Computed values

the aqueous cleavage of the Hf-N bond of HfF3-NHHf(OH)3 (a cluster model of the oxidised surface of a nitride of Hf) by H3PO4, 3 further explicit waters, etchant at 1 mol/L, a path on which the metal first binds the new group; r2SCAN-D4/SMD//B3LYP-D4 (remark: this method missed its lab check; the metal has fewer neighbors than in many solids, so may react far more easily than its film; the metal may hold too few waters; ωB97M-V's barriers on metals are below measured ones; forms with a further bridge, which can be much lower, were left out); Gibbs free energy barrier at 25 °C (largest rise from the reactants or any preceding minimum): 60.8 kJ mol⁻¹; log10 k (Eyring, per bond, k in s⁻¹, 25 °C, 1 M etchant): 2.1
oxidative reaction of CH3C(O)OOH with the Ge–Ge linkage of Ge(OH)2F–GeH3 (a molecular model of germanium) in aqueous medium, 3 further explicit waters, etchant at 1 mol/L, an alternative to the lowest path found, multistep oxidation; ωB97M-V/C-PCM//B3LYP-D4 (remark: this method missed its lab check; probably too high, as this functional overestimates saddles with a long O-O bond; ωB97M-V's barriers for Ge and SiGe are far above those from measured etch rates); Gibbs free energy barrier at 25 °C (largest rise from the reactants or any preceding minimum): 109.1 kJ mol⁻¹
rupture of the Si–N linkage of Si(NH2)3-NH2, a molecular model of silicon nitride, by HF together with H3PO4 in aqueous medium, 3 further explicit waters, etchant at 1 mol/L, its parts already together, an alternative to the lowest path found, associative path; PBE0-D3(BJ)/SMD//B3LYP-D4 (remark: this method missed its lab check; rough, as a constrained structure stands in for a saddle; ωB97M-V's Si-N barriers are far below those from measured etch rates); Gibbs free energy barrier at 25 °C (largest rise from the reactants or any preceding minimum): 40.1 kJ mol⁻¹
the aqueous cleavage of the Si-O bond of Si(OSiH3)2F-OSiH3 (a cluster model of SiO2) by acid hydrolysis with H3O⁺, 3 further explicit waters, etchant at 1 mol/L, associative path; LC-ωPBE-D3(BJ)/SMD//B3LYP-D4 (remark: this method missed its lab check; probably too high, as the hydronium must stay beside the bond); Gibbs free energy barrier at 25 °C (largest rise from the reactants or any preceding minimum): 86.9 kJ mol⁻¹; log10 k (Eyring, per bond, k in s⁻¹, 25 °C, 1 M etchant): -2.4
aqueous cleavage of the Si-H bond of SiH3-H by F⁻ with NH4⁺, 3 further explicit waters, etchant at 1 mol/L, its parts already together, associative path; ωB97M-V/SMD//B3LYP-D4 (remark: this method missed its lab check); Gibbs free energy barrier at 25 °C (largest rise from the reactants or any preceding minimum): 87.2 kJ mol⁻¹; log10 of the pseudo-first-order Eyring rate constant per bond in s⁻¹ at 25 °C and 1 mol/L preassociated etchant: -2.5
the aqueous oxidation of the Ge-Sn bond of GeF3-SnH3 (a cluster model of GeSn) by HO2⁻, 3 further explicit waters, etchant at 1 mol/L, multistep oxidation; PBE0-D3(BJ)/SMD//B3LYP-D4 (remark: this method missed its lab check; another path, with a much lower barrier, may be taken instead; a lower path may exist); largest free energy barrier at 25 °C measured from the reactants or any preceding on- or off-pathway minimum: 58.6 kJ mol⁻¹; log10 k (Eyring, per bond, k in s⁻¹, 25 °C, 1 M etchant): 2.5
aqueous cleavage of the Si-O bond of SiF3-OAl(OH)3⁻ (a cluster model of a silicate of Al) by F⁻, 3 further explicit waters, etchant at 1 mol/L, associative path; ωB97M-V/C-PCM//B3LYP-D4 (remark: this method missed its lab check; continuum solvation is poor at so high a charge; the metal has fewer neighbors than in many solids, so may react far more easily than its film; the metal may hold too few waters; forms with a further bridge, which can be much lower, were left out); Gibbs free energy barrier at 25 °C (largest rise from the reactants or any preceding minimum): 50.4 kJ mol⁻¹; log10 k (Eyring, per bond, k in s⁻¹, 25 °C, 1 M etchant): 4.0
cleavage of the Mo–O bond by aqueous F⁻ in the MoO2(OH)-OMoO2OH cluster model of MoO3, 2 further explicit waters, etchant at 1 mol/L, a path on which the metal first binds the new group; PBE0-D3(BJ)/SMD//B3LYP-D4 (remark: this method missed its lab check; the metal has fewer neighbors than in many solids, so may react far more easily than its film; the metal may hold too few waters; ωB97M-V's barriers on metals are below measured ones; forms with a further bridge, which can be much lower, were left out); Gibbs free energy barrier at 25 °C (largest rise from the reactants or any preceding minimum): 27.8 kJ mol⁻¹; log10 k (Eyring, per bond, k in s⁻¹, 25 °C, 1 M etchant): 7.9
H3O⁺-assisted cleavage of the Si–N bond of Si(OH)F2-NHSiH3 (a Si3N4 model cluster) by H3PO4 in water, 3 further explicit waters, etchant at 1 mol/L, its parts already together, an alternative to the lowest path found, associative path; PBE0-D3(BJ)/SMD//B3LYP-D4 (remark: this method missed its lab check; rough, as a constrained structure stands in for a saddle; ωB97M-V's Si-N barriers are far below those from measured etch rates); Gibbs free energy barrier at 25 °C (largest rise from the reactants or any preceding minimum): 54.2 kJ mol⁻¹
oxidation of the Ge-Si bond of GeH(SiH3)2-SiH3, a molecular model of SiGe, by CH₃C(O)OOH with HF in aqueous solution, 3 further explicit waters, etchant at 1 mol/L, its parts already together, one-step oxidation; LC-ωPBE-D3(BJ)/SMD//B3LYP-D4 (remark: this method missed its lab check; ωB97M-V's barriers for Ge and SiGe are far above those from measured etch rates); Gibbs free energy barrier at 25 °C (largest rise from the reactants or any preceding minimum): 132.6 kJ mol⁻¹; log10 of the pseudo-first-order Eyring rate constant per bond in s⁻¹ at 25 °C and 1 mol/L preassociated etchant: -10.4
F⁻-induced scission of the Ti–O bond of TiF3-OSi(OH)3 (a model cluster for Ti silicate) in water, 3 further explicit waters, etchant at 1 mol/L, an alternative to the lowest path found, a path on which the metal first binds the new group; LC-ωPBE-D3(BJ)/SMD//B3LYP-D4 (remark: this method missed its lab check; the vibrations don't confirm a saddle; the metal has fewer neighbors than in many solids, so may react far more easily than its film; the metal may hold too few waters; ωB97M-V's barriers on metals are below measured ones; forms with a further bridge, which can be much lower, were left out); Gibbs free energy barrier at 25 °C (largest rise from the reactants or any preceding minimum): 46.7 kJ mol⁻¹
aqueous Si(OSiH3)F2-OSiH3 + H3PO4 reaction (Si–O cleavage, SiO2 cluster model), 2 further explicit waters, etchant at 1 mol/L, associative path; ωB97M-V/SMD//B3LYP-D4 (remark: this method missed its lab check); Gibbs free energy barrier at 25 °C (largest rise from the reactants or any preceding minimum): 59.2 kJ mol⁻¹; log10 k (Eyring, per bond, k in s⁻¹, 25 °C, 1 M etchant): 2.4; log10 of the bimolecular Eyring rate constant per bond (L mol⁻¹ s⁻¹, 25 °C, dilute limit): 2.4
reaction in which ClO⁻ in water oxidizes the silicon–silicon bond of the Si model cluster Si(SiH3)(OH)2-SiH3, 3 further explicit waters, etchant at 1 mol/L, an alternative to the lowest path found, multistep oxidation; LC-ωPBE-D3(BJ)/SMD//B3LYP-D4 (remark: this method missed its lab check; only the oxidant's O transfer was searched, and its Cl transfer may be much faster); Gibbs free energy barrier at 25 °C (largest rise from the reactants or any preceding minimum): 64.1 kJ mol⁻¹
the aqueous cleavage of the Ga-N bond of Ga(OH)F(H2O)-NHGa(OH)2(H2O) (a cluster model of GaN) by HF, 3 further explicit waters, etchant at 1 mol/L, a path on which the metal first binds the new group; ωB97M-V/SMD//B3LYP-D4 (remark: this method missed its lab check; the metal has fewer neighbors than in many solids, so may react far more easily than its film; the metal may hold too few waters; ωB97M-V's barriers on metals are below measured ones; forms with a further bridge, which can be much lower, were left out); Gibbs free energy barrier at 25 °C (largest rise from the reactants or any preceding minimum): 62.7 kJ mol⁻¹; log10 k (Eyring, per bond, k in s⁻¹, 25 °C, 1 M etchant): 1.8
Si-N cleavage by aqueous HF/H3PO4 in a Si(CH3)3-NHSiH3 cluster representing SiCN, 3 further explicit waters, etchant at 1 mol/L, its parts already together, direct path with no adduct; r2SCAN-D4/SMD//B3LYP-D4 (remark: this method missed its lab check; a lower path may exist; ωB97M-V's Si-N barriers are far below those from measured etch rates); Gibbs free energy barrier at 25 °C (largest rise from the reactants or any preceding minimum): 32.6 kJ mol⁻¹; log10 of the pseudo-first-order Eyring rate constant per bond in s⁻¹ at 25 °C and 1 mol/L preassociated etchant: 7.1
the aqueous cleavage of the Si-O bond of Si(NH2)2(OH)-OSiH3 (a cluster model of silicon oxynitride) by HF with H3PO4, 3 further explicit waters, etchant at 1 mol/L, its parts already together, associative path; r2SCAN-D4/SMD//B3LYP-D4 (remark: this method missed its lab check; probably overstates the barrier, as another protonated group would leave first); largest free energy barrier at 25 °C measured from the reactants or any preceding on- or off-pathway minimum: 60.9 kJ mol⁻¹; log10 of the pseudo-first-order Eyring rate constant per bond in s⁻¹ at 25 °C and 1 mol/L preassociated etchant: 2.1